First-principles data

Sc₂SiZn₃ (Fmmm, No. 69); DFT (r2SCAN); lattice constant a 6.517 angstrom; b-axis lattice constant 8.447 angstrom; length of lattice vector c 14.61 angstrom
HgS₃Se₂Zn₄ (Imm2, No. 44); DFT-PBEsol (remark: without LO-TO splitting); highest Γ-point phonon frequency 306 cm^-1
AuGa₃Sc₄ (P4/mmm, No. 123), neutral Au antisite on the Ga site (site 2 of 2), relative to the pure elements, supercell of 32 atoms; hybrid DFT (HSE06) (remark: doubtful: it includes the strain energy of another functional's geometry); ΔEf -0.66 eV
CrMo₂ (P3̄m1, No. 164), (0001) facet, slab thickness = 13.2 Å; DFT-PBEsol; calculated VBM–CBM gap 0.00 eV
Pt₅ScZn₄ (P4/mmm, No. 123), (110) facet, slab thickness = 6.1 Å; vdW-DF-C09 (remark: doubtful); density of states N(E) averaged over approximately EF ± 0.2 eV 0.373 states/eV per atom
Ba₂Ga₄In₃Sn (P4̄m2, No. 115); SG4; density of states N(E) averaged over approximately EF ± 0.4 eV 0.350 states/eV per atom
Ni₄Rh₅ (I4/mmm, No. 139); DFT-PBEsol; density of states N(E) averaged over approximately EF ± 0.2 eV 1.755 states/eV per atom; spin polarization P close to the Fermi level 0.09 %; maximum atom-resolved spin moment 0.468 Bohr magnetons
As₄U₃ (I4̄3d, No. 220), Pb at the As position, 1-in-16 replacement; PET-OMat-S (machine-learned potential); energy of substitution 2.49 eV